{"compound": "Rb2CuTaSe4", "space_group": "No. 2", "system": "point defect Zn_Cu, substitution level 1/4", "method": "GGA-PBEsol", "remark": "doubtful: it relaxed to a cell whose proportions differ from the given one's by over 8%", "substitution energy [eV]": 0.99}
{"compound": "BaZrAs2O8", "space_group": "No. 147", "system": "point defect Ti_As, substitution level 1/6", "method": "r²SCAN", "substitution energy [eV]": -2.74}
{"compound": "Ga2Al3N4P", "space_group": "No. 119", "system": "point defect As_N (next to 4 Al), substitution level 1/20", "method": "GGA-PBEsol", "substitution energy [eV]": 3.87}
{"compound": "WMn2", "space_group": "No. 227", "system": "point defect Ti_Mn, substitution level 1/16", "method": "PET-OMat-S (machine-learned potential)", "substitution energy [eV]": 0.22}
{"compound": "Mg2LaPd", "space_group": "Cmcm", "system": "Cd substituting for Mg, 1 in 12", "method": "PBEsol+SOC", "substitution energy [eV]": -0.23}
{"compound": "gallium(III) oxide (Ga2O3)", "space_group": "No. 160", "system": "point defect Sn_Ga (5-fold site), substitution level 1/14", "method": "LDA", "remark": "doubtful: it includes the strain energy of another functional's geometry", "substitution energy [eV]": 3.20}
{"compound": "Nb4VN5", "space_group": "No. 187", "system": "point defect O_N (site 2 of 3), substitution level 1/20", "method": "HSE06", "substitution energy [eV]": -1.05}
{"compound": "Sr2Ir2InSi", "space_group": "P4mm", "system": "Ba substituting for Sr (9-fold site), 1 in 8", "method": "LDA", "remark": "doubtful: it includes the strain energy of another functional's geometry", "substitution energy [eV]": 0.26}
{"compound": "ZrOTe", "space_group": "No. 129", "system": "point defect Sb_Te, substitution level 1/8", "method": "rVV10", "substitution energy [eV]": 1.26}
{"compound": "Pb2SeTe", "space_group": "No. 160", "system": "point defect P_Se, substitution level 1/7", "method": "LDA", "remark": "doubtful: it includes the strain energy of another functional's geometry", "substitution energy [eV]": 1.76}
{"compound": "FePdAl2", "space_group": "No. 123", "system": "point defect Zn_Al, substitution level 1/16", "method": "AM05", "remark": "doubtful: it includes the strain energy of another functional's geometry", "substitution energy [eV]": 0.85}
{"compound": "Hf5GaSb3", "space_group": "No. 193", "system": "point defect Bi_Sb, substitution level 1/12", "method": "MS0", "remark": "doubtful: it includes the strain energy of another functional's geometry", "substitution energy [eV]": 0.91}
{"compound": "Al2PAs", "space_group": "No. 146", "system": "point defect Ge_Al (site 3 of 4), substitution level 1/16", "method": "HSE06", "remark": "doubtful: it includes the strain energy of another functional's geometry", "substitution energy [eV]": 1.63}
{"compound": "MgY2Pd3Al4", "space_group": "No. 115", "system": "point defect Cu_Pd (8-fold site), substitution level 1/12", "method": "HSE06", "substitution energy [eV]": 1.65}
{"compound": "Zn2Sn2PAs3", "space_group": "C2", "system": "Si substituting for P, 1 in 4", "method": "GGA-PBEsol", "substitution energy [eV]": 1.19}
{"compound": "stannite CZGSe", "space_group": "No. 121", "system": "point defect Sb_Se, substitution level 1/16", "method": "PET-OMat-S (machine-learned potential)", "substitution energy [eV]": 1.26}